Computed values

Calculations on the (10-10) surface of Y2ZrIr3 in P63/mmc (9.8 Å film) with DFT-LDA yield a workfunction of 3.04 eV.